First-principles data

Calculations on the point defect Ga_Cr^{0} (6-fold site) in Cr3GaC2 in P63/mmc (48-atom cell) with BEEF-vdW yield an electronic DOS in a window of about ±0.4 eV centered on the Fermi energy of 0.783 states/eV per atom, a spin polarisation near the Fermi level of 23.35 %, a net spin magnetic moment per cell of 27.01 μ_B and a maximum site-projected spin moment of 1.749 μ_B. With PBEsol, we obtain for V2Mo5 in C2/m a frequency of the lowest Γ-point optical mode (negative values denote imaginary frequencies) of 141.9 1/cm. With HISS, we obtain for RuIr3Co3 in P63/m an electronic DOS in a window of about ±0.4 eV centered on the Fermi energy of 0.253 states/eV per atom, a spin polarisation near the Fermi level of 39.90 % and a maximum site-projected spin moment of 2.324 μ_B. With PBEsol, we obtain for Ta2Pd3 in I4/mmm a heat of formation of -0.3 eV/atom.